DFT results

ωB97M-V/SMD//B3LYP-D4 with no outer waters gives aqueous [VO(H2O)5]²⁺ (octahedral, doublet) a WBI(V–O_oxo) of 2.19, a smallest V–O(water) Wiberg bond index (WBI) of 0.18 and a highest Wiberg bond index (WBI) between V and a coordinated water molecule of 0.35.